Simulation summary

CsNbTeO6(211) (P4_122) by DFT (r2SCAN) (remark: may be polar) → γ_surf 1.15 J/m^2
HfTaCN(10-11) (P6_3mc) by DFT (r2SCAN) → γ_surf 2.61 J/m^2
Li3Ru2IrAl6(11-20) (P-3m1) by DFT (r2SCAN) → γ_surf 1.49 J/m^2
KTh2Te2Se(01-12) (P-3m1) by DFT (PBEsol) → γ_surf 0.52 J/m^2
Ba3(BO3)P (P63/mmc), (10-12) surface by DFT (r2SCAN) (remark: may be polar) → γ_surf 0.93 J/m^2
Cs2SrBr4(101) (Cmce) by DFT (r2SCAN) → γ_surf 0.16 J/m^2
BaMgI4(114) (I4_1/a) by r²SCAN+rVV10 → γ_surf 0.27 J/m^2
K2Hf3Pd9As3P4(001) (Pm) by r²SCAN+rVV10 → γ_surf 0.95 J/m^2
Ru4Ge3(100) (I-43d) by DFT (r2SCAN) → γ_surf 0.90 J/m^2
Bi12Se19(001) (C2/m) by r²SCAN+rVV10 → γ_surf 0.15 J/m^2
Cu3Sn4I(0001) (R-3m) by r²SCAN+rVV10 → γ_surf 0.35 J/m^2
BaBeSiO2F4(001) (P2_1) by DFT (r2SCAN) → γ_surf 0.05 J/m^2